First-principles data

trigonal BaZnO₂(022̄1) surface (P3₁21)
functional: DFT-r2SCAN
surface formation energy: 0.91 J/m2

rhombohedral Y₂Ni₁₅Cu₂(101̄0) surface (R3̄m)
functional: DFT-r2SCAN
surface formation energy: 2.16 J/m2

monoclinic Pb₇Bi₄Se₁₃(103̄) surface (C2/m)
functional: DFT-r2SCAN
surface formation energy: 0.34 J/m2

Zr3Mn2Ni4 (P-1), (-112) surface
functional: DFT-r2SCAN
surface formation energy: 2.06 J/m2

rhombohedral HgIn₂Te(101̄4) surface (R3̄m)
functional: r2SCAN+rVV10
surface formation energy: 0.40 J/m2

cubic SrAuGa(110) surface (P2₁3)
functional: r2SCAN+rVV10
surface formation energy: 0.99 J/m2

triclinic LaY₁₇Bi₆O₃₆(11̄0) surface (P1)
functional: DFT-r2SCAN
surface formation energy: 0.93 J/m2

monoclinic TiS₃(101̄) surface (P2₁/m)
functional: r2SCAN+rVV10
surface formation energy: 0.38 J/m2

monoclinic Ra₃La₄O₉(101̄) surface (Cc)
functional: DFT-r2SCAN
surface formation energy: 0.71 J/m2

orthorhombic VO(101) surface (Pmmn)
functional: r2SCAN+U
surface formation energy: 1.37 J/m2

trigonal ordered Hf₀.₅Zr₁.₅N(101̄2) surface (P3̄m1)
functional: DFT-r2SCAN
surface formation energy: 2.10 J/m2

tetragonal Ba₂HfTiO₆(001) surface (P4mm)
functional: DFT-r2SCAN
remark: may be polar
surface formation energy: 1.30 J/m2

trigonal LiCu₂S₂(202̄1) surface (P3̄m1)
functional: DFT-r2SCAN
surface formation energy: 0.40 J/m2

triclinic ordered Ba₀.₅Ca₀.₅O₂(11̄0) surface (P1̄)
functional: DFT-r2SCAN
surface formation energy: 0.44 J/m2

orthorhombic Cu₂ZnSnSe₂S₂(101) surface (Fmm2)
functional: DFT-r2SCAN
remark: may be polar
surface formation energy: 0.46 J/m2

Ruddlesden-Popper Ca₄Ti₃O₁₀(001) surface
functional: DFT-r2SCAN
surface formation energy: 0.92 J/m2

orthorhombic Sr₃Ag₂Ga₉(001) surface (Immm)
functional: DFT-r2SCAN
surface formation energy: 0.82 J/m2

monoclinic ordered HgI₁.₅Br₀.₅(100) surface (Cm)
functional: r2SCAN+rVV10
surface formation energy: 0.24 J/m2

monoclinic Cu₂HgGeSeS₃(111̄) surface (Cm)
functional: DFT-r2SCAN
surface formation energy: 0.44 J/m2

rhombohedral Pt₂Tl₃(101̄1) surface (R3̄c)
functional: DFT-r2SCAN
surface formation energy: 0.65 J/m2

monoclinic C₂SO₄F₄(102̄) surface (P2₁/c)
functional: r2SCAN+rVV10
surface formation energy: 0.12 J/m2

tetragonal Mn₃Co₄Ge(105) surface (I4/mmm)
functional: DFT-r2SCAN
surface formation energy: 2.33 J/m2

NiSb2O4 (P42/mbc), (100) surface
functional: DFT-r2SCAN
surface formation energy: 0.49 J/m2

Tb6CoBi2 (P-62m), (11-20) surface
functional: DFT-r2SCAN
surface formation energy: 0.90 J/m2